Computed values

Compound & Symmetry & Method & Remark & CBM effective mass [m_0] \\
\hline
tetragonal Be$_{2}$CuGaS$_{4}$ & No. 121 & PBEsol+D3 & - & 0.42 \\
tetragonal As$_{2}$SiSr & No. 122 & r2SCAN+D3(BJ) & - & 0.39 \\
Rb2TlKH4 & Cmmm & r2SCAN meta-GGA & - & 0.54 \\
trigonal S$_{3}$Se$_{3}$TiZr$_{2}$ & No. 156 & HSE06+D3(BJ) & - & 0.53 \\
SrCaPI & R3m & r2SCAN meta-GGA & - & 0.46 \\
triclinic Br$_{3}$Cl$_{3}$LiNa$_{5}$ & No. 1 & WC & - & 0.45 \\
trigonal S$_{7}$SeSn$_{3}$Zr & No. 156 & DFT-LDA & - & 0.52 \\
SnSi4C5 & P3m1 & DFT (PBEsol) & - & 0.36 \\
K2HfCl2I4 & C2/m & LAK & doubtful & 1.22 \\
rhombohedral ordered Cd$_{0.25}$Zn$_{0.75}$S$_{0.75}$Se$_{0.25}$ & No. 160 & mBJ & - & 0.25 \\
triclinic BrCl$_{5}$CsLiTe & No. 1 & LAK & - & 1.74 \\
monoclinic ordered ZnSe$_{0.25}$S$_{0.5}$Te$_{0.25}$ & No. 8 & N12 & - & 0.16 \\